First-principles data

With DFT-HSE06, we obtain for an added F atom (bonded to 1 Ga at 1.91 Å and 1 Hf at 2.12 Å with an angle of 145°; 0.3 Å into the amorphous InGaZn4O7 from the interface) at an O vacancy with added F (charge +1; 0.3 Å into the amorphous InGaZn4O7 from the interface) in a stack of a-HfO2 on a-InGaZn4O7 (remark: one small model of the interface) a ground-state IAO charge of F of -0.51 e.
With DFT-HSE06, we obtain for an added F atom (bonded to 1 N at 1.43 Å; 0.7 Å into the Si from the interface) at an N dangling bond (backed by two Si) with added F (charge 0; at the interface) in a stack of Si3N4 on (001) silicon (remark: one small model of the interface) a ground-state IAO charge of F of -0.23 e.
With DFT-HSE06, we obtain for an added F atom (bonded to 1 Si at 1.60 Å; 0.4 Å into the amorphous SiO2 from the Si/SiO2 interface at the channel's upper face) at a Si dangling bond (backed by two Si and one O) with added F (charge 0; 0.2 Å into the Si from the Si/SiO2 interface at the channel's upper face) in a stack of HfO2/SiO2/(001) Si heterostructure (remark: one small model of the interface) a ground-state IAO charge of F of -0.54 e.
With DFT-HSE06, we obtain for an added F atom (bonded to 1 Si at 1.63 Å and 1 Hf at 2.33 Å with an angle of 125°; 0.1 Å into the amorphous HfO2 from the interface) at an O vacancy with added F (charge +1; 0.1 Å into the amorphous HfO2 from the interface) in a stack of amorphous HfO2 on amorphous SiO2 (remark: one small model of the interface) a ground-state IAO charge of F of -0.49 e.
Calculations on an added F atom (bonded to 1 Zn at 1.96 Å and 1 Ga at 2.07 Å with an angle of 107°; 2.2 Å into the amorphous InGaZnO4 from the interface) at an O vacancy with added 2 F (charge 0; 1.5 Å into the amorphous InGaZnO4 from the interface) in a stack of amorphous InGaZnO4 with an amorphous SiO2 overlayer (model #2) with DFT-HSE06 (remark: one small model of the interface; includes a wider rearrangement of the stack) yield a ground-state IAO charge of F of -0.62 e.
With DFT-HSE06, we obtain for an added F atom (bonded to 2 Al at 1.83 to 1.85 Å with an angle of 131°; 0.9 Å into the amorphous Al2O3 from the interface) at an O vacancy with added F (charge +1; 0.9 Å into the amorphous Al2O3 from the interface) in a stack of a-Al2O3/β-Ga2O3(-201) (remark: one small model of the interface; the glass has partly ordered) a ground-state IAO charge of F of -0.46 e.